{"compound": "amorphous Al2O3 with a surface fluorine density of 7.2 nm⁻²", "system": "surface Al atom (bonded to 4 O and F, and to O of the adsorbate; 1.9 Å below the adsorbate-free surface's top heavy atom) beside intact adsorbed CO2, coverage 0.90 per nm²", "method": "r2SCAN+rVV10", "remark": "one small patch, and a learned potential made the glass; the surface is metastable, as it has a lower form", "shortest Al–O bond length [angstrom]": 1.82, "longest Al-O bond distance [angstrom]": 1.99, "bonded Al–F distance [angstrom]": 1.82, "distance from surface Al to the bonded O atom of the adsorbate [angstrom]": 2.10}